Compound & Case & Theory & Result \\
\hline
[Ru(C$_{6}$H$_{5}$O$_{7}$)(H$_{2}$O)$_{3}$]⁻ dissolved in water & octahedral, singlet, ligand bound by 1 alcohol OH and 2 carboxyl O, protonated at coordinated alcohol O; ligand, in any protonation state: citrate & ωB97M-V/SMD//B3LYP-D4 with no outer waters & IAO-derived charge on the ruthenium atom 0.88 e; intrinsic atomic orbital charge on the citrate ligand -2.33 e; average IAO charge per water ligand 0.15 e; maximum hydrogen IAO charge 0.433 e \\
aqueous [Ru(NH3)2(H2O)4]⁴⁺ & octahedral, triplet & ωB97M-V/SMD//B3LYP-D4 with no outer waters & IAO-derived charge on the ruthenium atom 1.77 e; IAO fragment charge averaged over the NH3 ligands 0.45 e; average IAO charge per water ligand 0.33 e; maximum hydrogen IAO charge 0.482 e; atomic spin population of ruthenium 1.79 \\
[RuO(C$_{2}$O$_{4}$)(H$_{2}$O)$_{3}$](aq) & octahedral, triplet, ligand bound by 2 carboxyl O; ligand, in any protonation state: oxalate & ωB97M-V/SMD//B3LYP-D4 with no outer waters & IAO-derived charge on the ruthenium atom 1.45 e; IAO charge of oxalate -1.33 e; average IAO charge per water ligand 0.18 e; IAO charge on the oxo ligand -0.64 e; maximum hydrogen IAO charge 0.448 e; atomic spin population of ruthenium 1.21 \\